DFT results

formula & case & functional & result \\
\hline
α-cristobalite SiO$_2$(101) with a surface chlorine density of 4.9 nm⁻² & etch step (*O)3SiCl + HCl(g) → (*O)2SiCl2 + *OH (HCl breaking the Si-O back bond), simulation cell of 1.63 nm² & r²SCAN+rVV10 & ZPE correction to E$_a$ (adsorbed state → TS) 0.08 eV; zero-point vibrational energy (ZPVE) contribution to the transition state energy relative to isolated reactants 0.12 eV; zero-point energy term in the adsorption energy of the pre-reaction complex 0.03 eV; ZPE correction to the reaction energy (separated reactants → product) 0.13 eV \\
hydrogen-covered germanium (110) surface & reaction GeH3SiH3(g) + H* → SiH3* + GeH4(g) (exchange with a surface group; the two bonds swap partners) at a surface Ge atom, A = 1.36 nm² per surface cell & r²SCAN+rVV10 & zero-point vibrational energy (ZPVE) correction to the barrier height, measured from the adsorbed state -0.05 eV; zero-point vibrational energy (ZPVE) correction to the TS energy, relative to the separated reactants -0.03 eV; ZPE shift of the initial-state adsorption energy (before reaction) 0.02 eV; zero-point energy correction to the reaction energy from the separated reactants to the separated products 0.00 eV \\